DFT results

the reaction MoH2(EtCp)2* → MoH2(cyclo[C(CH2CH2)CHCHCHCH])(EtCp)* + H* on Mo(110) precovered with 9.1 H per nm², 1.75 nm² cell by rev-vdW-DF2 (remark: this method missed its lab check on clean surfaces' barriers; an adsorbate's ring lies on the surface, and has nearly left its metal) -> activation barrier from the adsorbed reactant 0.93 eV
elementary step SiH3N(CH3)2* → SiH2N(CH3)2* + H* over Ni/Si-terminated NiSi(111) with 7.8 Ni adatoms per nm², periodic surface cell of 1.16 square nanometres by r2SCAN+rVV10//rev-vdW-DF2 (remark: the same calculation in rev-vdW-DF2 missed its lab check on clean surfaces' barriers; an adsorbed state may be short-lived; it may split as it lands) -> activation barrier from the adsorbed reactant 0.01 eV
the reaction Zr(CH3CH(CH2)CH3)Cl3* → Zr(CH3C(CH2)CH3)Cl3* + H* on Al-terminated D023-ZrAl3(110) by r2SCAN+rVV10//rev-vdW-DF2 (remark: the same calculation in rev-vdW-DF2 missed its lab check; the barrier may be too low, as DFT didn't follow the whole path) -> activation barrier from the adsorbed reactant 0.47 eV
reaction SiH3N(CH3)2* → SiH2N(CH3)2* + H* on Si-terminated tetragonal MoSi2(112) precovered with 3.6 (Cp) per nm², periodic surface cell of 1.65 square nanometres by optB88-vdW//rev-vdW-DF2 (remark: the same calculation in rev-vdW-DF2 missed its lab check on clean surfaces' barriers; the layer rearranges into a higher form than its reference, and a lower one may exist; the search may have missed a lower arrangement of the layer) -> activation barrier from the adsorbed reactant 1.23 eV, energy of the transition state relative to the gas-phase reactant 0.68 eV
the reaction Nb(CH3)3Cl2* → Nb(CH2)(CH3)2Cl2* + H* on Si-terminated NbSi2(10-12) precovered with 13.7 Si per nm², 1.53 nm² cell by optB88-vdW//rev-vdW-DF2 (remark: the same calculation in rev-vdW-DF2 missed its lab check on clean surfaces' barriers; an adsorbed state may be short-lived; a ligand has nearly left the adsorbed molecule; the layer has a lower arrangement that the search missed) -> activation barrier from the adsorbed reactant 1.19 eV
reaction Ir(CH2CHCHCH2)(Cp)* → Ir(CH2CHCHCH2)* + (Cp)* on Ir(111) precovered with 1.9 (Cp) per nm², periodic surface cell of 1.61 square nanometres by optB88-vdW//rev-vdW-DF2 (remark: the same calculation in rev-vdW-DF2 missed its lab check on clean surfaces' barriers; the layer has a lower arrangement that the search missed; DFT didn't follow the whole path) -> activation barrier from the adsorbed reactant 1.05 eV
reaction Rh(acac)(CO)2* → Rh(CH3C(O)CHC(CH2)O)(CO)2* + H* on Rh(111) precovered with 3.8 CO per nm², 1.57 nm² cell, acac: acetylacetonate by r2SCAN+rVV10//rev-vdW-DF2 (remark: the same calculation in rev-vdW-DF2 missed its lab check on clean surfaces' barriers; the slab's lower magnetic state isn't used) -> activation barrier from the adsorbed reactant 0.45 eV, energy of the transition state relative to the gas-phase reactant -3.75 eV, energy of the transition state less that on the clean surface, both relative to the gas -0.13 eV
dissociation of adsorbed Ni(CH2CHCH2)2 into adsorbed Ni(CH2CHCH2)(CH2CHCH) and H on the Cl-covered, Si-terminated NiSi2(111) surface (7.8 Cl nm⁻²), periodic surface cell of 1.15 square nanometres by RPBE//rev-vdW-DF2 (remark: it may split as it lands; the surface itself rearranges; the layer rearranges into a higher form than its reference, and a lower one may exist) -> activation barrier from the adsorbed reactant 3.30 eV
the reaction Al(N(CH3)2)2(Me-amd)* → Al(N(CH3)2)2* + Me-amd* on Al-terminated NiAl(100), Me-amd: N,N'-dimethylacetamidinate by rev-vdW-DF2 (remark: this method missed its lab check; the barrier may be far too high, as the path may not begin at the reactant's lowest pose) -> activation barrier from the adsorbed reactant 0.69 eV, energy of the transition state relative to the gas-phase reactant -3.34 eV
the reaction HI* → H* + I* on Al/Co-terminated CoAl(110) precovered with 3.3 I per nm², 0.91 nm² cell by r2SCAN+rVV10//rev-vdW-DF2 (remark: the same calculation in rev-vdW-DF2 missed its lab check on clean surfaces' barriers; the saddle is mainly another motion than the bond's breaking; the slab's lower magnetic state isn't used) -> activation barrier from the adsorbed reactant 0.00 eV, reverse activation barrier from the separately adsorbed products 2.76 eV
reaction Ru(Me-amd)2(CO)2* → Ru(Me-amd)2(CO)* + CO* on Ru(0001) precovered with 5.7 NH per nm², 1.59 nm² cell, Me-amd: N,N'-dimethylacetamidinate by rev-vdW-DF2 (remark: this method missed its lab check on clean surfaces' barriers) -> activation barrier from the adsorbed reactant 0.22 eV, energy of the transition state relative to the gas-phase reactant -3.14 eV
reaction CO* → C* + O* on Si-terminated tetragonal WSi2(112) precovered with 9.6 CO per nm², periodic surface cell of 1.24 square nanometres by r2SCAN+rVV10//rev-vdW-DF2 (remark: the same calculation in rev-vdW-DF2 missed its lab check on clean surfaces' barriers; the surface itself rearranges; an adsorbed state may be short-lived; the layer has a lower arrangement that the search missed; the search may have missed a lower arrangement of the layer; may include a further rebuilding of the surface; the layer is metastable) -> activation barrier from the adsorbed reactant 0.93 eV
reaction Al(dmap)* → Al* + dmap* on Al-terminated Ni2Al3(10-11), dmap: 1-dimethylamino-2-propoxide by r2SCAN+rVV10//rev-vdW-DF2 (remark: the same calculation in rev-vdW-DF2 missed its lab check; DFT didn't follow the whole path) -> activation barrier from the adsorbed reactant 0.83 eV
dissociation of adsorbed SiBrI into adsorbed SiI and adsorbed Br on the Si-terminated (021) surface of ZrSi2 (c < a < b setting) by RPBE//rev-vdW-DF2 -> activation barrier from the adsorbed reactant 0.31 eV
Co–CH3NC(CH3)NCH2 bond cleavage, Co(CH3NC(CH3)NCH2)* → Co* + CH3NC(CH3)NCH2*, on Co/Si-terminated CoSi2 (110) by RPBE//rev-vdW-DF2 (remark: an earlier saddle may be higher) -> activation barrier from the adsorbed reactant 0.23 eV
the reaction Al(CH3)Cl2* → Al(CH3)Cl* + Cl* on Al/Ru-terminated RuAl(110) by optB88-vdW//rev-vdW-DF2 (remark: the same calculation in rev-vdW-DF2 missed its lab check) -> activation barrier from the adsorbed reactant 0.15 eV, energy of the transition state relative to the gas-phase reactant -1.97 eV
AlCl3* dissociation to AlCl2* + Cl* on the (110) face of Al-terminated Al3Ta carrying 8.6 CH3O per nm², periodic surface cell of 1.4 square nanometres by optB88-vdW//rev-vdW-DF2 (remark: the same calculation in rev-vdW-DF2 missed its lab check on clean surfaces' barriers; the surface itself rearranges; the layer rearranges into a lower form than its reference; it may split as it lands; the saddle has no imaginary mode on a rigid slab; counts from the reactant's rearranged layer; the top may be too high, as its layer is in a higher form than the reactant's) -> activation barrier from the adsorbed reactant 1.71 eV
reaction Al(N(CH3)2)Cl2* → AlCl2* + N(CH3)2* on Al/Cu-terminated θ-CuAl2(101) by optB88-vdW//rev-vdW-DF2 (remark: the same calculation in rev-vdW-DF2 missed its lab check) -> activation barrier from the adsorbed reactant 0.63 eV, energy of the transition state relative to the gas-phase reactant -1.56 eV
the reaction PtCl2(CO)2* → PtCl(CO)2* + Cl* on Si-terminated PtSi(011) (axes b < a < c) precovered with 15.8 Si per nm², 1.58 nm² cell by RPBE//rev-vdW-DF2 (remark: the surface itself rearranges; an adsorbed state may be short-lived; the barrier may be too high, as the path starts above the reactants' lowest state; the saddle has no imaginary mode on a rigid slab; the search may have missed a lower arrangement of the layer; the saddle is mainly another motion than the bond's breaking) -> activation barrier from the adsorbed reactant 0.30 eV
dissociation of adsorbed N(CH3)2 into adsorbed CH3NCH2 and H on the C-covered, Al-terminated Al3Ti(110) surface (11.4 C nm⁻²), periodic surface cell of 1.4 square nanometres by rev-vdW-DF2 (remark: this method missed its lab check on clean surfaces' barriers; the surface itself rearranges; an adsorbed state may be short-lived; the barrier may be too high, as the path starts above the reactants' lowest state; may include a further rebuilding of the surface) -> activation barrier from the adsorbed reactant 1.24 eV
reaction Si3H8* → SiH3SiH2* + SiH3* on Si-terminated IrSi(011) (axes b < a < c) precovered with 5.1 F per nm², periodic surface cell of 1.57 square nanometres by r2SCAN+rVV10//rev-vdW-DF2 (remark: the same calculation in rev-vdW-DF2 missed its lab check on clean surfaces' barriers; an adsorbed state may be short-lived; it may split as it lands; the surface itself rearranges; only an estimate, as no saddle converged; further bonds break past the saddle) -> activation barrier from the adsorbed reactant 0.11 eV
reaction Hf(CH3)(NH3)Cp2* → Hf(CH3)(NH2)Cp2* + H* on Hf/N-terminated HfN(100) by RPBE//rev-vdW-DF2 -> activation barrier from the adsorbed reactant 0.11 eV
the reaction RhCl(CO)2* → RhCl(CO)* + CO* on Al/Rh-terminated RhAl(110) precovered with 15.8 Al per nm², 1.01 nm² cell by rev-vdW-DF2 (remark: this method missed its lab check on clean surfaces' barriers; the surface itself rearranges; a bond is so stretched that an adsorbate may be little more than its pieces; an adsorbed state may be short-lived; it may split as it lands; the barrier may be far too high, as the path may not begin at the reactant's lowest pose; the saddle has no imaginary mode on a rigid slab) -> activation barrier from the adsorbed reactant 0.19 eV
the reaction Si3H8* → SiH3SiHSiH3* + H* on Ni-terminated δ-Ni2Si(100) (axes b < a < c) precovered with 5.7 CO per nm², 1.05 nm² cell by RPBE//rev-vdW-DF2 (remark: the layer rearranges into a higher form than its reference, and a lower one may exist; it may split as it lands) -> activation barrier from the adsorbed reactant 0.66 eV